First-principles data

| formula | case | functional | remark | result |
|---|---|---|---|---|
| rs-AlN with 4.17 cation% Zn and 2.08 cation% V | stress-free, one quasi-random Al45Zn2VN48 cell | LDA | not checked against measurements | a lattice parameter 4.026 Å |
| Al + Bi system (two neutral atoms in free space) | lowest electronic state found, head-on collision, by centre-of-mass energy | scalar-relativistic PBE0 | not checked against measurements; lacks spin-orbit coupling, which matters here | minimum interatomic separation R$_{min}$ in a collision at 1 eV 1.988 Å; minimum interatomic separation R$_{min}$ in a collision at 3 eV 1.857 Å; minimum interatomic separation R$_{min}$ in a collision at 10 eV 1.629 Å; minimum interatomic separation R$_{min}$ in a collision at 30 eV 1.367 Å; minimum interatomic separation R$_{min}$ in a collision at 100 eV 1.071 Å |
| bare (111) face of copper | reaction Hf(NEtMe)4 → C12H31HfN4* + H* (by C-H scission; Hf(NEtMe)4 = tetrakis(ethylmethylamido)hafnium), 1.48 nm² cell, gas at 10 Pa | transition-state theory on rev-vdW-DF2//r2SCAN+rVV10 | this method missed its lab check on sticking probabilities; assumes that the H is carried off; with estimated vibrations | log10 of the net turnover frequency in s⁻¹ at 150 °C, neglecting competing reactions 4.1; log10 of the net turnover frequency in s⁻¹ at 250 °C, neglecting competing reactions 3.6; log10 of the net turnover frequency in s⁻¹ at 350 °C, neglecting competing reactions 2.6; log10 of the net turnover frequency in s⁻¹ at 450 °C, neglecting competing reactions 1.7 |
| adsorbate-free Ru (0001) facet | C atom (bonded to 2 O and C) of intact adsorbed tBuCOOH, coverage 0.99 per nm² | r2SCAN ΔSCF on r2SCAN+rVV10 geometries | its lab check passed, but had no case like this | carbon 1s electron binding energy below the Fermi level after calibration against a single experimental peak 287.39 eV |